Relaxed structures from a DFT study of a free-standing (101) film of 6 cation layers cut from tetragonal (P42/nmc) Hf0.5Zr0.5O2; indexed on a 3.6 × 3.6 × 5.2 Å cell, Hf and Zr in alternate planes, bare, doped with 1 Ce for Hf per 45 Å² cell

They can include metastable forms, forms that only their symmetry keeps from distorting, and reference structures, such as a clean host or a free molecule. Many lattices were held, and may come from another functional. Learned potentials proposed many of the starting structures, and made any amorphous part.

A film (1 Ce, 11 Hf, 48 O and 12 Zr atoms), relaxed in r2SCAN+rVV10:
72
Lattice="7.1594 0 0 3.5797 6.2971 0 0 0 30.4" pbc="T T F"
O 3.582 0.235 7.005
O 7.159 0.235 7.005
O 5.368 3.729 7.196
O 8.948 3.728 7.196
Hf 3.579 4.648 7.833
Hf 7.158 4.648 7.832
Zr 1.785 1.411 7.916
Zr 5.364 1.409 7.915
O 3.577 2.319 8.498
O 7.157 2.319 8.497
O 5.369 5.829 8.74
O 8.948 5.828 8.741
O 3.58 4.439 9.897
O 7.158 4.439 9.897
O 1.788 1.669 10.145
O 5.368 1.669 10.145
Hf 3.578 2.555 10.738
Hf 7.157 2.556 10.735
Zr 5.369 5.669 10.796
Zr 8.948 5.67 10.797
O 3.578 0.259 11.379
O 7.158 0.259 11.381
O 5.368 3.77 11.627
O 8.949 3.77 11.627
O 3.579 2.359 12.821
O 7.159 2.36 12.818
O 5.369 5.919 13.12
O 8.948 5.919 13.12
Hf 3.579 0.491 13.696
Hf 7.159 0.495 13.69
Zr 5.37 3.62 13.713
Zr 8.947 3.62 13.713
O 3.579 4.49 14.306
O 7.159 4.488 14.303
O 1.786 1.736 14.574
O 5.372 1.736 14.574
O 3.579 0.308 15.758
O 7.159 0.311 15.761
O 5.368 3.882 16.051
O 8.949 3.882 16.051
Hf 3.579 4.739 16.622
Hf 7.159 4.736 16.642
Zr 1.785 1.569 16.651
Zr 5.373 1.569 16.651
O 3.579 2.45 17.234
O 7.158 2.456 17.234
O 5.375 5.985 17.518
O 8.942 5.985 17.518
O 3.579 4.577 18.696
O 7.159 4.568 18.71
O 1.785 1.824 18.97
O 5.373 1.824 18.97
Hf 3.579 2.696 19.518
Hf 7.159 2.681 19.574
Zr 5.364 5.811 19.605
Zr 8.954 5.811 19.605
O 3.579 0.444 20.204
O 7.159 0.403 20.189
O 5.379 3.91 20.435
O 8.939 3.91 20.435
O 3.58 2.572 21.565
O 7.159 2.558 21.65
O 5.452 5.957 21.918
O 8.866 5.957 21.917
Hf 3.579 0.768 22.412
Zr 5.404 3.746 22.524
Zr 8.913 3.746 22.524
Ce 7.159 0.605 22.725
O 7.159 4.506 23.328
O 3.579 4.587 23.258
O 1.928 1.811 23.394
O 5.231 1.811 23.395

A film (1 Ce, 11 Hf, 48 O and 12 Zr atoms), relaxed in r2SCAN+rVV10:
72
Lattice="7.1594 0 0 3.5797 6.2971 0 0 0 30.4" pbc="T T F"
O 3.577 0.249 6.984
O 7.151 0.249 6.983
O 5.377 3.745 7.174
O 8.956 3.74 7.178
Hf 3.587 4.662 7.812
Hf 7.164 4.662 7.812
Zr 1.808 1.428 7.896
Zr 5.387 1.418 7.893
O 3.593 2.334 8.476
O 7.168 2.333 8.477
O 5.368 5.843 8.718
O 8.949 5.842 8.721
O 3.581 4.453 9.877
O 7.163 4.454 9.877
O 1.8 1.686 10.121
O 5.379 1.679 10.126
Hf 3.592 2.569 10.714
Hf 7.168 2.569 10.714
Zr 5.377 5.681 10.773
Zr 8.956 5.684 10.78
O 3.582 0.274 11.36
O 7.171 0.275 11.358
O 5.373 3.786 11.604
O 8.952 3.78 11.607
O 3.596 2.376 12.798
O 7.153 2.376 12.799
O 5.375 5.921 13.103
O 8.957 5.938 13.092
Hf 3.583 0.508 13.671
Hf 7.17 0.509 13.67
Zr 5.376 3.634 13.695
Zr 8.956 3.627 13.688
O 3.575 4.501 14.292
O 7.176 4.503 14.287
O 1.796 1.754 14.54
O 5.374 1.739 14.556
O 3.547 0.325 15.738
O 7.204 0.327 15.735
O 5.377 3.903 16.009
O 8.952 3.858 16.043
Zr 1.792 1.58 16.64
Zr 5.375 1.582 16.623
Hf 3.579 4.747 16.602
Hf 7.17 4.747 16.601
O 3.61 2.467 17.222
O 7.137 2.462 17.236
O 8.96 5.997 17.433
O 5.371 5.968 17.509
O 3.513 4.58 18.687
O 7.242 4.584 18.678
O 1.797 1.859 18.903
O 5.367 1.754 18.99
Hf 3.587 2.687 19.533
Hf 7.159 2.686 19.547
Zr 8.944 5.792 19.548
Zr 5.371 5.793 19.573
O 3.518 0.428 20.198
O 7.214 0.436 20.171
O 5.398 3.895 20.326
O 8.944 3.868 20.455
O 3.632 2.541 21.612
O 7.144 2.522 21.655
O 8.945 6.099 21.667
O 5.357 5.968 21.898
Hf 3.589 0.61 22.411
Zr 7.095 0.564 22.408
Zr 8.959 3.66 22.524
Ce 5.377 3.707 22.652
O 3.419 4.774 23.236
O 7.322 4.796 23.216
O 1.889 1.788 23.329
O 5.342 1.589 23.417

A film (1 Ce, 11 Hf, 48 O and 12 Zr atoms), relaxed in r2SCAN+rVV10:
72
Lattice="7.1594 0 0 3.5797 6.2971 0 0 0 30.7" pbc="T T F"
O 3.58 0.245 7.021
O 7.146 0.244 7.023
O 5.376 3.743 7.213
O 8.957 3.734 7.218
Zr 1.808 1.429 7.936
Zr 5.387 1.411 7.93
Hf 3.587 4.658 7.851
Hf 7.163 4.659 7.851
O 3.593 2.327 8.518
O 7.167 2.33 8.513
O 5.37 5.841 8.755
O 8.946 5.838 8.762
O 3.58 4.45 9.914
O 7.162 4.449 9.918
O 1.798 1.685 10.16
O 5.382 1.675 10.168
Hf 3.593 2.564 10.757
Hf 7.167 2.566 10.756
Zr 5.378 5.679 10.809
Zr 8.956 5.683 10.821
O 3.581 0.274 11.396
O 7.173 0.266 11.406
O 5.368 3.785 11.643
O 8.955 3.778 11.649
O 3.6 2.372 12.843
O 7.145 2.373 12.837
O 5.382 5.913 13.15
O 8.952 5.941 13.137
Hf 3.581 0.507 13.723
Hf 7.174 0.504 13.715
Zr 5.376 3.64 13.733
Zr 8.96 3.626 13.729
O 3.573 4.505 14.327
O 7.182 4.489 14.346
O 5.375 1.742 14.604
O 1.788 1.755 14.578
O 3.527 0.316 15.782
O 7.216 0.315 15.782
O 5.365 3.929 16.048
O 8.971 3.857 16.092
Hf 7.175 4.727 16.649
Zr 1.79 1.595 16.688
Zr 5.383 1.595 16.653
Hf 3.584 4.749 16.659
O 7.132 2.491 17.204
O 3.624 2.465 17.271
O 8.951 5.979 17.45
O 5.363 6 17.599
O 3.581 4.569 18.777
O 7.151 4.569 18.759
O 1.78 1.962 18.929
O 5.39 1.807 19.04
Hf 3.59 2.671 19.609
Zr 5.424 5.742 19.649
Zr 7.167 2.686 19.745
Ce 8.949 5.831 19.689
O 3.466 0.546 20.308
O 7.35 0.455 20.392
O 5.39 3.911 20.505
O 8.823 3.822 20.671
O 3.627 2.626 21.669
O 6.929 2.432 21.817
O 8.945 6.151 22.025
O 5.499 5.896 22.067
Hf 7.351 0.501 22.52
Hf 3.617 0.843 22.586
Zr 5.383 3.685 22.683
Zr 8.914 3.77 22.73
O 3.532 4.758 23.298
O 1.766 1.768 23.377
O 7.204 4.509 23.434
O 4.96 1.949 23.679

A film (1 Ce, 11 Hf, 48 O and 12 Zr atoms), relaxed in r2SCAN+rVV10:
72
Lattice="7.1594 0 0 3.5797 6.2971 0 0 0 30.7" pbc="T T F"
O 3.583 0.239 7.017
O 7.173 0.238 7.022
O 5.365 3.729 7.212
O 8.949 3.736 7.208
Hf 3.578 4.65 7.846
Hf 7.16 4.652 7.848
Zr 1.777 1.405 7.927
Zr 5.357 1.42 7.931
O 3.57 2.319 8.516
O 7.156 2.326 8.505
O 5.377 5.831 8.758
O 8.949 5.834 8.752
O 3.583 4.443 9.908
O 7.16 4.442 9.915
O 1.78 1.669 10.163
O 5.369 1.677 10.155
Hf 3.571 2.557 10.753
Hf 7.156 2.56 10.75
Zr 5.367 5.676 10.817
Zr 8.946 5.673 10.805
O 3.582 0.271 11.385
O 7.15 0.256 11.407
O 5.364 3.771 11.644
O 8.957 3.778 11.638
O 3.564 2.364 12.842
O 7.177 2.367 12.828
O 5.375 5.934 13.132
O 8.937 5.907 13.144
Hf 3.583 0.499 13.719
Hf 7.149 0.497 13.71
Zr 5.365 3.619 13.724
Zr 8.947 3.634 13.727
O 3.59 4.504 14.313
O 7.143 4.476 14.347
O 1.778 1.735 14.597
O 5.383 1.748 14.574
O 3.631 0.312 15.771
O 7.107 0.303 15.785
O 8.968 3.925 16.042
O 5.342 3.856 16.084
Zr 1.778 1.589 16.644
Zr 5.374 1.59 16.681
Hf 3.581 4.743 16.651
Hf 7.15 4.717 16.65
O 7.189 2.496 17.158
O 3.54 2.453 17.273
O 5.385 5.974 17.453
O 8.927 5.995 17.597
O 7.167 4.538 18.762
O 3.57 4.583 18.773
O 5.411 1.963 18.921
O 1.744 1.808 19.037
Zr 3.584 2.664 19.597
Zr 8.896 5.735 19.644
Ce 5.37 5.83 19.685
Hf 7.16 2.69 19.776
O 3.694 0.534 20.301
O 6.965 0.464 20.396
O 8.904 3.908 20.513
O 5.508 3.815 20.674
O 3.529 2.621 21.673
O 7.388 2.43 21.827
O 5.372 6.148 22.022
O 8.82 5.894 22.072
Hf 6.967 0.497 22.523
Hf 3.539 0.839 22.59
Zr 8.934 3.685 22.689
Zr 5.405 3.765 22.734
O 3.627 4.754 23.3
O 5.391 1.766 23.382
O 7.113 4.509 23.438
O 2.197 1.944 23.683

A film (1 Ce, 11 Hf, 48 O and 12 Zr atoms), relaxed in r2SCAN+rVV10:
72
Lattice="7.1594 0 0 3.5797 6.2971 0 0 0 30.5" pbc="T T F"
O 3.561 0.259 6.99
O 7.139 0.255 7.002
O 5.358 3.749 7.185
O 8.947 3.749 7.185
Hf 3.572 4.667 7.82
Hf 7.151 4.671 7.824
Zr 1.794 1.431 7.906
Zr 5.372 1.429 7.906
O 3.576 2.334 8.5
O 7.157 2.349 8.475
O 5.365 5.848 8.728
O 8.925 5.847 8.73
O 3.57 4.463 9.88
O 7.146 4.458 9.895
O 1.776 1.687 10.134
O 5.376 1.688 10.133
Hf 3.576 2.573 10.731
Hf 7.156 2.577 10.72
Zr 5.363 5.687 10.786
Zr 8.945 5.687 10.785
O 3.575 0.295 11.347
O 7.152 0.266 11.393
O 5.342 3.786 11.615
O 8.957 3.788 11.614
O 3.569 2.375 12.831
O 7.154 2.385 12.791
O 5.378 5.936 13.101
O 8.928 5.932 13.105
Hf 3.574 0.505 13.675
Hf 7.152 0.512 13.677
Zr 5.366 3.636 13.703
Zr 8.939 3.638 13.705
O 3.576 4.537 14.261
O 7.149 4.49 14.318
O 1.735 1.743 14.561
O 5.41 1.746 14.558
O 3.58 0.343 15.716
O 7.144 0.312 15.79
O 5.331 3.892 16.025
O 8.974 3.904 16.017
Zr 1.772 1.565 16.628
Zr 5.376 1.567 16.631
Hf 3.575 4.738 16.603
Hf 7.149 4.748 16.639
O 7.16 2.524 17.136
O 3.57 2.464 17.24
O 5.466 5.986 17.502
O 8.833 5.977 17.515
O 7.117 4.548 18.747
O 3.585 4.735 18.685
O 1.652 1.71 18.97
O 5.499 1.731 18.959
Ce 3.571 2.675 19.622
Hf 7.158 2.719 19.629
Zr 5.354 5.822 19.626
Zr 8.987 5.814 19.616
O 3.605 0.382 20.278
O 7.156 0.346 20.371
O 5.348 3.914 20.537
O 8.916 3.901 20.484
O 7.141 2.537 21.654
O 3.501 2.49 21.841
O 8.945 5.988 21.927
O 5.412 6.088 21.929
Hf 3.658 0.537 22.498
Hf 7.19 0.642 22.521
Zr 5.343 3.693 22.643
Zr 8.912 3.66 22.632
O 3.592 4.688 23.244
O 7.132 4.674 23.276
O 5.385 1.767 23.413
O 1.555 1.84 23.51

A film (1 Ce, 11 Hf, 48 O and 12 Zr atoms), relaxed in r2SCAN+rVV10:
72
Lattice="7.1594 0 0 3.5797 6.2971 0 0 0 30.6" pbc="T T F"
O 7.14 0.25 6.979
O 3.561 0.25 6.989
O 5.371 3.748 7.168
O 8.944 3.733 7.181
Hf 3.578 4.664 7.813
Hf 7.154 4.661 7.809
Zr 1.804 1.436 7.902
Zr 5.382 1.416 7.887
O 3.593 2.34 8.471
O 7.153 2.327 8.487
O 5.351 5.84 8.719
O 8.946 5.843 8.714
O 3.557 4.453 9.883
O 7.17 4.456 9.87
O 1.799 1.693 10.118
O 5.364 1.662 10.135
Hf 3.59 2.569 10.721
Hf 7.153 2.568 10.721
Zr 5.367 5.678 10.77
Zr 8.947 5.689 10.774
O 3.564 0.259 11.382
O 7.172 0.28 11.357
O 5.378 3.79 11.586
O 8.933 3.774 11.614
O 3.632 2.372 12.792
O 7.102 2.364 12.809
O 5.353 5.899 13.116
O 8.962 5.958 13.073
Hf 3.576 0.489 13.673
Hf 7.162 0.498 13.674
Zr 5.369 3.641 13.703
Zr 8.942 3.652 13.673
O 7.187 4.533 14.234
O 3.545 4.503 14.293
O 1.803 1.736 14.468
O 5.344 1.738 14.599
O 3.588 0.296 15.786
O 7.145 0.325 15.781
O 5.393 3.973 15.953
O 8.921 3.889 16.083
Zr 5.344 1.531 16.643
Ce 1.787 1.594 16.691
Zr 3.596 4.721 16.691
Hf 7.147 4.737 16.751
O 3.697 2.553 17.33
O 7.001 2.534 17.36
O 5.404 5.851 17.637
O 8.935 6.007 17.566
O 3.503 4.599 18.802
O 7.305 4.553 18.834
O 1.78 1.868 19.075
O 5.304 1.716 19.166
Hf 7.067 2.653 19.617
Hf 3.565 2.721 19.723
Zr 5.289 5.78 19.719
Zr 8.93 5.815 19.715
O 7.167 0.458 20.287
O 3.477 0.344 20.358
O 5.361 3.887 20.47
O 9.138 3.947 20.669
O 7.177 2.598 21.654
O 3.761 2.435 21.773
O 5.252 5.931 21.979
O 8.944 6.172 21.973
Hf 3.419 0.5 22.48
Hf 7.114 0.795 22.55
Zr 5.364 3.673 22.66
Zr 9 3.741 22.687
O 7.192 4.74 23.249
O 1.824 1.753 23.373
O 3.563 4.552 23.372
O 5.739 1.94 23.621

A film (1 Ce, 11 Hf, 48 O and 12 Zr atoms), relaxed in r2SCAN+rVV10:
72
Lattice="7.1594 0 0 3.5797 6.2971 0 0 0 30.6" pbc="T T F"
O 3.749 0.243 7.023
O 7.171 0.279 7.183
O 8.973 3.723 7.293
O 5.338 3.796 7.263
Hf 3.588 4.649 7.914
Hf 7.147 4.695 7.946
Zr 5.298 1.37 7.987
Zr 1.695 1.527 8.039
O 7.111 2.441 8.548
O 3.556 2.304 8.632
O 5.508 5.899 8.815
O 8.899 5.81 8.861
O 3.641 4.49 9.942
O 7.151 4.457 10.076
O 1.706 1.723 10.225
O 5.393 1.674 10.226
Hf 7.106 2.572 10.828
Hf 3.566 2.571 10.856
Zr 5.375 5.68 10.867
Zr 8.913 5.693 10.906
O 3.56 0.38 11.36
O 7.15 0.269 11.514
O 5.265 3.768 11.736
O 9.089 3.796 11.738
O 7.169 2.536 12.906
O 3.58 2.355 12.987
O 5.524 5.827 13.219
O 8.78 5.835 13.226
Zr 5.388 3.648 13.843
Zr 8.93 3.647 13.838
Ce 7.158 0.487 13.872
Hf 3.57 0.56 13.919
O 3.578 4.497 14.474
O 7.158 4.372 14.647
O 1.806 1.751 14.762
O 5.353 1.753 14.762
O 3.577 0.319 15.945
O 7.159 0.321 16.103
O 5.326 3.865 16.296
O 8.989 3.864 16.296
Zr 1.788 1.578 16.892
Zr 5.368 1.579 16.89
Hf 3.577 4.714 16.883
Hf 7.158 4.726 16.851
O 7.157 2.493 17.442
O 3.578 2.419 17.512
O 5.446 5.985 17.749
O 8.871 5.985 17.747
O 3.579 4.583 18.929
O 7.159 4.556 18.971
O 1.768 1.815 19.199
O 5.387 1.815 19.2
Hf 3.578 2.681 19.791
Hf 7.157 2.687 19.791
Zr 5.376 5.789 19.836
Zr 8.938 5.79 19.836
O 3.577 0.432 20.426
O 7.157 0.39 20.452
O 5.339 3.894 20.68
O 8.98 3.895 20.681
O 3.58 2.512 21.85
O 7.161 2.522 21.834
O 8.933 6.05 22.068
O 5.38 6.05 22.068
Hf 3.576 0.639 22.641
Hf 7.155 0.627 22.628
Zr 5.369 3.69 22.769
Zr 8.947 3.69 22.769
O 3.579 4.679 23.378
O 7.157 4.658 23.392
O 1.783 1.792 23.577
O 5.38 1.792 23.576

A film (1 Ce, 11 Hf, 48 O and 12 Zr atoms), relaxed in r2SCAN+rVV10:
72
Lattice="7.1594 0 0 3.5797 6.2971 0 0 0 30.5" pbc="T T F"
O 3.603 0.247 7.041
O 7.207 0.25 7.004
O 5.394 3.733 7.212
O 8.947 3.744 7.207
Hf 7.175 4.652 7.839
Zr 1.779 1.407 7.925
Zr 5.356 1.433 7.934
Hf 3.591 4.664 7.861
O 7.164 2.313 8.542
O 3.58 2.358 8.482
O 5.361 5.831 8.757
O 9.005 5.842 8.75
O 3.596 4.443 9.943
O 7.182 4.459 9.89
O 1.817 1.67 10.155
O 5.351 1.679 10.152
Hf 3.581 2.558 10.749
Hf 7.166 2.562 10.746
Zr 5.381 5.679 10.816
Zr 8.954 5.678 10.809
O 3.59 0.245 11.427
O 7.166 0.31 11.352
O 5.44 3.769 11.64
O 8.912 3.768 11.638
O 3.592 2.385 12.802
O 7.177 2.352 12.886
O 5.338 5.934 13.115
O 9.001 5.928 13.118
Hf 3.591 0.488 13.73
Hf 7.168 0.489 13.694
Zr 5.397 3.609 13.716
Zr 8.945 3.61 13.718
O 7.169 4.568 14.188
O 3.594 4.486 14.348
O 1.913 1.726 14.606
O 5.275 1.727 14.601
O 3.601 0.272 15.831
O 7.169 0.464 15.768
O 5.536 3.774 16.072
O 8.809 3.78 16.065
Zr 1.781 1.577 16.694
Zr 5.404 1.577 16.698
Ce 3.594 4.717 16.717
Hf 7.172 4.775 16.781
O 3.589 2.427 17.329
O 7.177 2.344 17.481
O 5.402 5.979 17.609
O 8.947 5.976 17.616
O 7.171 4.565 18.819
O 3.604 4.564 18.967
O 1.836 1.771 19.14
O 5.347 1.785 19.126
Hf 3.59 2.64 19.708
Hf 7.171 2.656 19.7
Zr 5.379 5.787 19.762
Zr 8.958 5.782 19.761
O 7.163 0.429 20.335
O 3.595 0.368 20.388
O 5.47 3.88 20.601
O 8.896 3.879 20.589
O 3.601 2.52 21.735
O 7.193 2.48 21.792
O 5.359 6.038 21.968
O 8.977 6.022 21.975
Hf 7.154 0.602 22.549
Hf 3.58 0.624 22.563
Zr 5.394 3.672 22.676
Zr 8.966 3.668 22.673
O 3.6 4.644 23.3
O 7.172 4.674 23.29
O 1.879 1.77 23.496
O 5.361 1.763 23.483
